Calculated properties

r2SCAN run on low-density non-crystalline InGaZnO4 (mass density 5.24 g/cm³), O atom (bonded to 2 Ga and 1 Zn; 2.88 Å from the defect) at interstitial H (charge -1; as H on metal; nearest metals Ga at 1.6 Å, Zn at 2.4 Å, Zn at 2.4 Å, Zn at 2.8 Å and In at 3.0 Å) (remark: not checked against measurements; a learned potential made the glass; usually not the lowest form at this charge; without the cell's charged background, about 0.2 eV higher per unit of positive charge; with the core hole its sign may differ) finished: initial-state contribution to the O 1s binding energy shift from the average over O atoms in the defect-free film = 0.23 eV, ΔE_B(O 1s, initial state) with respect to the same site in the defect-free cell = -0.08 eV
ωB97M-V/SMD//B3LYP-D4 with 12 explicit outer waters run on aqueous-phase [Ag(H2O)5]+, TBP geometry, singlet finished: total IAO charge on the outer water molecules = 0.33 e
r2SCAN run on zinc-blende SiGe, substitutional Cr impurity at the Si site, atomically ordered alloy, net magnetization 2 μB/cell (q = 0), 3 μB/cell (q = -1) (remark: may be a broken-symmetry spin state) finished: mass-weighted displacement ΔQ between charge states 0 and -1 = 2.54 amu^½ Å, ΔR_max between charge states 0 and -1 = 0.14 Å
r2SCAN+rVV10 run on iPrOH adsorbed on bare rutile SnO2(110), 0.78 intact molecules per nm² (remark: depends on the slab's thickness) finished: E_ads (negative for stable adsorption) = -2.11 eV
r2SCAN+rVV10 run on one Ti adatom on free-standing monolayer 1H-MoS2 with two S vacancies, one per face at the closest possible separation, under 2% biaxial tensile strain, relaxed adsorption geometry (remark: this method missed its lab check) finished: out-of-plane distance from the centre plane of the sheet = 1.75 Å
ωB97M-V//ωB97X-D3(BJ) run on gas-phase abstraction reaction of ReF6 with SiH3 to give ReF5 and SiH3F (remark: this method missed its lab check on transition metals' reaction enthalpies; strong spin-orbit coupling is left out) finished: Δ_rH(298 K) = -268.1 kJ/mol, reaction Gibbs energy Δ_rG at 100 °C and 1 bar = -272.4 kJ/mol, reaction Gibbs energy Δ_rG at 200 °C and 1 bar = -273.5 kJ/mol, reaction Gibbs energy Δ_rG at 300 °C and 1 bar = -274.5 kJ/mol, reaction Gibbs energy Δ_rG at 400 °C and 1 bar = -275.4 kJ/mol
RPBE//r2SCAN+rVV10 run on Cl-terminated Si(100)-(2×1), one Cl per dimer atom, etch step Cl2(g) → Cl (held as an anion, near the surface but with no covalent bond to it) + Cl (on the site's own Si and its neighbour Si), with the surface's Si-Si (the named bond) parted (the first reaction of Cl2 near the Si-Si dimer bond of (*Si)2(*SiCl)SiCl), 1.18 nm² surface cell (remark: r2SCAN+rVV10 missed its lab check on barriers; another bond may react more easily) finished: activation barrier relative to the adsorbed state = 1.17 eV, saddle-point energy relative to the separated reactants = 1.29 eV, reverse barrier = 0.49 eV, overall activation energy, taken as the largest climb from any state to a later one = 1.29 eV
r2SCAN+rVV10 run on bare MgO(100), Cl atom (bonded to Mg of the surface) of reacted SiMe3Cl (split into C3H9Si (on O) and Cl (on Mg)), coverage 0.71 per nm² (remark: other products may be lower) finished: d(Cl–Mg_surf) = 2.39 Å, height h above the top non-H atom of the adsorbate-free slab = 2.6 Å
vdW-DF2 run on AlEt3 adsorbed on bare Pt(111), coverage 0.94 per nm², reacted: split into AlC2H5 (on Pt) and 2 × C2H5 (on Pt), 2 Al-C bonds opened (remark: the same calculation in r2SCAN+rVV10 missed its lab check; counts from the monomer, though the vapour can be largely dimers; other products may be lower) finished: reactive adsorption energy from the gas (negative if exothermic) = -3.24 eV
HSE06 run on wurtzite AlN (P63mc), Ir on Al's site, in its lowest form at each charge (remark: not checked against measurements) finished: (+2/+1) charge transition level above the VBM at -1.5% hydrostatic volume change = 1.568 eV, (+2/+1) charge transition level above the VBM at +1.5% hydrostatic volume change = 1.576 eV, thermodynamic transition level ε(+2/+1) relative to the valence band maximum under -2% biaxial strain in the (001) plane = 1.797 eV, thermodynamic transition level ε(+2/+1) relative to the valence band maximum under +2% biaxial strain in the (001) plane = 1.351 eV, (+2/+1) charge transition level above the VBM at -1% strain under uniaxial stress along [100], most favorable defect orientation = 1.573 eV, (+2/+1) charge transition level above the VBM at +1% strain under uniaxial stress along [100], most favorable defect orientation = 1.493 eV
r2SCAN+rVV10 on rescaled rev-vdW-DF2 geometries run on N in place of one Ti atom 4.2 Å below the TiN(100) surface, N relaxes off the site (remark: the same calculation in rev-vdW-DF2 missed its lab check on pure metals; run without spin, though it may be magnetic) finished: substitution energy E_sub with NH3 gas minus 3/2 H2 as the N reservoir and solid Ti as the Ti reservoir = 7.68 eV
r2SCAN+rVV10//rev-vdW-DF2 run on the reaction star-C4* → CCC* + C* on Al/Ir-terminated IrAl(110), star-C4: three bare carbon atoms around a fourth (remark: the same calculation in rev-vdW-DF2 missed its lab check) finished: E_a from the adsorbed reactant = 0.76 eV
PBE0-D3(BJ)//ωB97X-D3(BJ) run on the gas-phase dissociation AlMe2(OH2) → AlMe2 + H2O (remark: not checked against measurements) finished: energy required to break the bond at T = 0 K = 0.51 eV
r2SCAN-D4//ωB97X-D3(BJ) run on gas-phase dissociative electron attachment e⁻ + Co(EtCp) → Co⁻ + EtCp (remark: not checked against measurements) finished: thermochemical reaction threshold ΔE(0 K) = 1.83 eV
r2SCAN+rVV10 run on hydroxylated monoclinic HfO2(-111), with 2.3 terminal OH, 2.3 bridging OH and 2.3 H2O per nm², etch step *Hf + *OH + HF(g) + HF(g) → *Hf-F + HF(g) + H2O(g) (HF turning OH into H2O, with a second HF as the proton's relay), 1.31 nm² cell (remark: the saddle covers only a later part of the step) finished: lower limit of the imaginary vibrational frequency at the transition state = 133 cm-1
r2SCAN + Boltzmann transport with a constant relaxation time run on B2 ScZn, geometry optimized at the r²SCAN level (remark: this method missed its lab check on Hall coefficients for a constant mean free path; the mean Hall coefficient's sign depends on the scattering that is assumed) finished: ordinary low-field Hall coefficient R_H at 295 K (negative for electrons) = 1.24 ×10⁻¹⁰ m³/C
B2GP-PLYP-D3(BJ)//ωB97X-D3(BJ) run on gas-phase dissociation SbH2(OMe) → SbH2 + OCH3 (remark: not checked against measurements) finished: energy required to break the bond at T = 0 K = 2.74 eV
r2SCAN run on GaN (wurtzite), Sc content 41.7% of all cation sites, Sc in alternate (0001) layers only, σ = 0, Ga28Sc20N48 supercell, monodomain (remark: not checked against measurements) finished: elastic stiffness constant C11 = 275 GPa, elastic stiffness constant C12 = 124 GPa, elastic stiffness constant C13 = 118 GPa, elastic stiffness constant C33 = 234 GPa, elastic stiffness constant C44 = 62 GPa
HSE06 run on beta-silicon nitride, Si-on-N antisite complexed with the H interstitial, charge -1, spin 1/2, on the N site with 3 Si at a mean 1.74 Å, about C1 symmetry, nucleus: Si with 3 N at 1.77 to 1.78 Å and 1 Si at 2.22 Å, 2.22 Å from the atom with the most spin (remark: this charge is never the stable one; the isotropic part lacks core polarization) finished: ²⁹Si isotropic hyperfine coupling constant = -388 MHz, anisotropic ²⁹Si hyperfine constant b (A∥ = a + 2b) = -19.4 MHz
scalar-relativistic r2SCAN run on an isolated pair of neutral C and Nb atoms, lowest electronic state found finished: energy of the second-lowest electron configuration found relative to the lowest at r = 0.25 Å = 0.29 eV, energy of the second-lowest electron configuration found relative to the lowest at r = 0.3 Å = 0.26 eV, energy of the second-lowest electron configuration found relative to the lowest at r = 0.35 Å = 0.35 eV, energy of the second-lowest electron configuration found relative to the lowest at r = 0.4 Å = 0.22 eV, energy of the second-lowest electron configuration found relative to the lowest at r = 0.45 Å = 0.15 eV, energy of the second-lowest electron configuration found relative to the lowest at r = 0.5 Å = 0.17 eV
r2SCAN+rVV10//rev-vdW-DF2 run on Ta(CH3O)3 adsorbed on Si-terminated TaSi2(10-12) (remark: the same calculation in rev-vdW-DF2 missed its lab check; the surface itself rearranges) finished: formation energy w.r.t. Ta(s) + CH4(g) + H2O(g) + H2(g) = -0.33 eV
PBE0-D3(BJ)//ωB97X-D3(BJ) run on unimolecular gas-phase decomposition of Zn(SiCl3)Cl to ZnCl + SiCl3 (remark: not checked against measurements) finished: energy required to break the bond at T = 0 K = 2.95 eV
transition-state theory on ωB97M-V//r2SCAN+rVV10 run on a-SiO2 slab with 4.1 surface OH per nm², tetrakis(dimethylamido)hafnium adsorbed on a full inhibitor layer of bis(dimethylamino)dimethylsilane (bound by SiMe2(NMe2)2 + H* → SiC4H12N* + C2H7N; 2.1 per nm²), surface cell area 1.45 nm², p = 10 Pa (remark: not checked against measurements; one patch of a glass that a learned potential made; the slab has a lower form; with estimated vibrations) finished: log10 of the equilibrium fractional coverage by the intact molecule at 250 °C, ignoring reactions = -7.9
HSE06+rVV10 on r2SCAN+rVV10 geometries run on one Cr atom on free-standing graphene with a single C vacancy whose 3 rim atoms are replaced by N (remark: the same calculation in r2SCAN+rVV10 missed its lab check) finished: adsorption energy at the most stable site, relative to the isolated atom (positive = bound) = 3.72 eV, most favorable site energy, adatom on the perfect sheet as reference = -3.46 eV